Simulation summary

Within harmonic transition-state theory on r2SCAN+rVV10//rev-vdW-DF2, the reaction Ir(C2H4)2(acac)* → Ir(C2H4)2* + acac* on Ir(111) precovered with 15.5 Zn per nm² (1.61 nm² cell, acac: acetylacetonate) (remark: the same calculation in rev-vdW-DF2 missed its lab check on clean surfaces' barriers; the barrier may be far too high, as the path may not begin at the reactant's lowest pose; the saddle is mainly another motion than the bond's breaking; may be too fast, as any rise to the separated fragments isn't counted) is found to have a decadic logarithm of the forward rate coefficient in s⁻¹ at 200 °C of 9.1, a decadic logarithm of the forward rate coefficient in s⁻¹ at 300 °C of 9.6, a decadic logarithm of the forward rate coefficient in s⁻¹ at 400 °C of 10.0 and a log10 of the reaction probability per incident gas molecule at 300 °C of -0.3.
Within harmonic transition-state theory on optB88-vdW//rev-vdW-DF2, the reaction Ni(Me-amd)2* → Ni(Me-amd)* + Me-amd* on Al-terminated Ni2Al3(10-11) (Me-amd: N,N'-dimethylacetamidinate) (remark: the same calculation in rev-vdW-DF2 missed its lab check on barriers; no saddle, as the path falls straight to the products) is found to have a decadic logarithm of the forward rate coefficient in s⁻¹ at 200 °C of 11.6, a decadic logarithm of the forward rate coefficient in s⁻¹ at 300 °C of 11.8, a decadic logarithm of the forward rate coefficient in s⁻¹ at 400 °C of 11.9, a common logarithm of the rate constant of the back reaction in s⁻¹ per site, at 300 °C and unit coverages of 1.1 and a log10 of the reaction probability per incident gas molecule at 300 °C of 0.0.
Within harmonic transition-state theory on optB88-vdW//rev-vdW-DF2, the dissociation of adsorbed CH3CH2I into CH3CHI* and H* on Ru(0001) bearing 1.3 2,3-dimethyl-1,3-butadiene per nm² (1.59 nm² cell, dmbd: 2,3-dimethylbutadiene) (remark: the same calculation in rev-vdW-DF2 missed its lab check on clean surfaces' barriers; only an estimate, as no saddle converged; further bonds break past the saddle) is found to have a decadic logarithm of the forward rate coefficient in s⁻¹ at 200 °C of -2.7, a decadic logarithm of the forward rate coefficient in s⁻¹ at 300 °C of 0.0 and a decadic logarithm of the forward rate coefficient in s⁻¹ at 400 °C of 2.0.
the reaction MoOI4* → MoOI3* + I* on Mo/Si-terminated tetragonal MoSi2(110) was studied in harmonic transition-state theory on r2SCAN+rVV10//rev-vdW-DF2 (remark: the same calculation in rev-vdW-DF2 missed its lab check on barriers), where its decadic logarithm of the forward rate coefficient in s⁻¹ at 200 °C equals 10.4, its decadic logarithm of the forward rate coefficient in s⁻¹ at 300 °C equals 10.8, its decadic logarithm of the forward rate coefficient in s⁻¹ at 400 °C equals 11.1, its common logarithm of the rate constant of the back reaction in s⁻¹ per site, at 300 °C and unit coverages equals 5.8 and its log10 of the reaction probability per incident gas molecule at 300 °C equals 0.0.
Within harmonic transition-state theory on r2SCAN+rVV10//rev-vdW-DF2, the reaction Al(CH3)(Cp)* → Al(Cp)* + CH3* on Al/Cu-terminated θ-CuAl2(101) (remark: the same calculation in rev-vdW-DF2 missed its lab check on barriers) is found to have a decadic logarithm of the forward rate coefficient in s⁻¹ at 200 °C of 6.2, a decadic logarithm of the forward rate coefficient in s⁻¹ at 300 °C of 7.2, a decadic logarithm of the forward rate coefficient in s⁻¹ at 400 °C of 7.9 and a common logarithm of the rate constant of the back reaction in s⁻¹ per site, at 300 °C and unit coverages of 6.2.
*SiI4 → *SiI3 + *I on the Co/Si-terminated CoSi2(110) facet was studied in harmonic transition-state theory on optB88-vdW//rev-vdW-DF2 (remark: the same calculation in rev-vdW-DF2 missed its lab check on barriers), where its decadic logarithm of the forward rate coefficient in s⁻¹ at 200 °C equals 12.1, its decadic logarithm of the forward rate coefficient in s⁻¹ at 300 °C equals 12.2, its decadic logarithm of the forward rate coefficient in s⁻¹ at 400 °C equals 12.3, its common logarithm of the rate constant of the back reaction in s⁻¹ per site, at 300 °C and unit coverages equals -0.1 and its log10 of the reaction probability per incident gas molecule at 300 °C equals 0.0.
WO(C2H5)F3* → WOF3* + C2H5* on W(110) was studied in harmonic transition-state theory on rev-vdW-DF2 (remark: this method missed its lab check on barriers), where its decadic logarithm of the forward rate coefficient in s⁻¹ at 200 °C equals 7.1, its decadic logarithm of the forward rate coefficient in s⁻¹ at 300 °C equals 8.2, its decadic logarithm of the forward rate coefficient in s⁻¹ at 400 °C equals 9.0 and its common logarithm of the rate constant of the back reaction in s⁻¹ per site, at 300 °C and unit coverages equals -0.7.
the reaction Ni(CH2CHCH2)(Cp)* → Ni(CH2CHCH2)* + (Cp)* on Al/Ni-terminated NiAl(110) precovered with 4.3 C2H5 per nm² (0.94 nm² cell) was studied in harmonic transition-state theory on RPBE//rev-vdW-DF2 (remark: the layer rearranges into a higher form than its reference, and a lower one may exist; a lower path, on which other bonds change too, may exist; a lower path may have been missed; only an estimate, as no saddle converged; may be too fast, as any rise to the separated fragments isn't counted; the reactant is unbound in this method, so this means little), where its decadic logarithm of the forward rate coefficient in s⁻¹ at 200 °C equals -27.0, its decadic logarithm of the forward rate coefficient in s⁻¹ at 300 °C equals -20.2 and its decadic logarithm of the forward rate coefficient in s⁻¹ at 400 °C equals -15.4.
the reaction IrCl(CO)3* → Ir(CO)3* + Cl* on Al/Ir-terminated IrAl(110) precovered with 5.9 Cl per nm² (1.02 nm² cell) was studied in harmonic transition-state theory on optB88-vdW//rev-vdW-DF2 (remark: the same calculation in rev-vdW-DF2 missed its lab check on clean surfaces' barriers; the layer rearranges into a higher form than its reference, and a lower one may exist; an adsorbed state may be short-lived; the barrier may be far too high, as the top wasn't joined to the reactant; no saddle, as the path falls straight to the products; may be too fast, as any rise to the separated fragments isn't counted), where its decadic logarithm of the forward rate coefficient in s⁻¹ at 200 °C equals 6.6, its decadic logarithm of the forward rate coefficient in s⁻¹ at 300 °C equals 7.8 and its decadic logarithm of the forward rate coefficient in s⁻¹ at 400 °C equals 8.6.
Rh(CH2CHCH2)(CO)* → Rh(CH2CHCH2)* + CO* on Rh(100) was studied in harmonic transition-state theory on RPBE//rev-vdW-DF2, where its decadic logarithm of the forward rate coefficient in s⁻¹ at 200 °C equals 9.7, its decadic logarithm of the forward rate coefficient in s⁻¹ at 300 °C equals 10.2, its decadic logarithm of the forward rate coefficient in s⁻¹ at 400 °C equals 10.5 and its common logarithm of the rate constant of the back reaction in s⁻¹ per site, at 300 °C and unit coverages equals 9.0.
the reaction Rh(CH2CHCH2)(CO)2* → Rh(CH2CHCH)(CO)2* + H* on Al/Rh-terminated RhAl(110) precovered with 2.0 CH3CH(CH2)CH3 per nm² (1.01 nm² cell) was studied in harmonic transition-state theory on RPBE//rev-vdW-DF2 (remark: the layer rearranges into a higher form than its reference, and a lower one may exist; the barrier may be too high, as the path starts above the reactants' lowest state; may be too fast, as any rise to the separated fragments isn't counted), where its decadic logarithm of the forward rate coefficient in s⁻¹ at 200 °C equals 4.7, its decadic logarithm of the forward rate coefficient in s⁻¹ at 300 °C equals 6.3 and its decadic logarithm of the forward rate coefficient in s⁻¹ at 400 °C equals 7.4.
Within harmonic transition-state theory on optB88-vdW//rev-vdW-DF2, BH2OC(CH3)(CHC(CH3)(O))* → acac* + BH2* on Mo(321) (acac: acetylacetonate) (remark: the same calculation in rev-vdW-DF2 missed its lab check on barriers; a lower, chelated state may have been missed) is found to have a decadic logarithm of the forward rate coefficient in s⁻¹ at 200 °C of 8.4, a decadic logarithm of the forward rate coefficient in s⁻¹ at 300 °C of 9.2 and a decadic logarithm of the forward rate coefficient in s⁻¹ at 400 °C of 9.8.